Computed values

Crystal & Space group & System & Functional & Remark & Result \\
\hline
InGaSe2 & P-1 & - & HLE16 & - & effective mass of electrons 0.23 m_e \\
Nb1 O2 & No. 14 & (001)-oriented surface, 10.1 Å thick & vdW-DF3-opt1 & doubtful: it includes the strain energy of another functional's geometry & surface energy 1.19 J m⁻² \\
TaNb2Si6 & C222 & - & PET-OMAD-S (machine-learned potential) & - & B0 167 GPa \\
Zr6Ru5Pd & Immm & (001) surface, 6.9 Å film & PBEsol+DMFT & - & maximum long-time d-shell magnetic moment in the paramagnetic phase 0.072 Bohr magnetons; largest equal-time local magnetic moment of any d shell 1.494 Bohr magnetons; quasiparticle mass enhancement factor m*/mb 1.061 \\
akimotoite (MgSiO3) & R-3 & Mo substituting for Mg, 1 in 8 & r2SCAN & doubtful & largest single-site spin moment (m_max) 1.274 Bohr magnetons \\
In1 S1 & - & two-dimensional (2D) nanosheet & LDA & - & E_vac − E_CBM 4.94 eV \\
Mo1 O12 Sc4 W1 & No. 38 & - & HSE06 & - & density ρ 4.926 g/cm³; average nearest-neighbor distance 1.929 Å; unit-cell parameter a 5.484 Å; unit-cell parameter b 5.484 Å; c-axis lattice parameter 14.61 Å; average distance from Mo to its 4 nearest neighbors 1.756 Å \\
Au2 Cu3 Pt2 & No. 2 & - & HSE06 & doubtful: it includes the strain energy of another functional's geometry & ΔHf -0.10 eV/atom \\
Ti1 V1 & No. 129 & niobium dopant on a titanium site (Nb_{Ti}), sublattice concentration 1/16 & PBEsol & - & substitutional energy -0.02 eV \\
Hf8 Sn1 & No. 139 & - & PBEsol & - & lowest zone-center optical phonon frequency (negative if imaginary) 73.28 cm⁻¹ \\
TbTi2Ga4 & I4/mmm & (101) surface, 8.4 Å film & PBEsol & - & magnetization M 0.89 Bohr magnetons per atom \\
Mg2 Pd1 Y1 & No. 63 & (001)-oriented surface, 12.4 Å thick & HSE06 & - & work function φ 3.21 eV \\
Nb2 O6 Sr1 Ta2 & No. 123 & titanium dopant on a tantalum site (Ti_{Ta}), sublattice concentration 1/6 & r2SCAN & - & unit-cell parameter a 4.150 Å; c-axis lattice parameter 8.069 Å; average distance from the dopant site to its 5 nearest neighbors 2.051 Å; atomic volume change ΔΩ/Ω0 -0.612 % \\
Au1 Ca4 N2 Sn1 & No. 38 & (010)-oriented surface, 5.2 Å thick & HSEsol & - & work function φ 3.08 eV \\
N2 Ti1 V1 Zr6 & No. 8 & - & PBEsol & - & volume 17.4 Å³/atom \\
Al2 H2 Sr1 & No. 164 & (11-20)-oriented surface, 6.8 Å thick & PBEsol & - & work function φ 3.65 eV \\